Computed values

Formula & Case & Theory & Remark & Intensity-weighted centroid of the harmonic frequencies [cm⁻¹] \\
\hline
hydroxylated monoclinic HfO2(-111), with 2.3 terminal OH and 2.3 bridging OH per nm² & band of the O-H stretch of OH bonded to two Hf (3 modes per cell) at the reacting site before the step O-H* + O-Hf(OH)3* → (O)2Hf(OH)2* + H2O (earlier: HfCl4 binds at O-H and loses Cl as HCl, then H2O replaces the grafted group's Cl with OH, releasing HCl (three times)), 1.3 nm² cell & DFT (PBEsol) & such values missed their lab check in r2SCAN+rVV10 & 3586 \\